According to PET-MAD-S 1.6 (machine-learned potential), trigonal In1 Sc1 Se2 (space group P-3m1, #164) (on the lattice of ScInTe2) has an isotropic shear modulus μ (Hill approximation) of 15.93 GPa, an isotropic Young's modulus in the Voigt–Reuss–Hill (VRH) scheme of 38.30 GPa, an elastic tensor component C11 of 51.37 GPa, an elastic tensor component C12 of 9.30 GPa, an elastic tensor component C13 of 6.56 GPa and an elastic tensor component C33 of 46.08 GPa.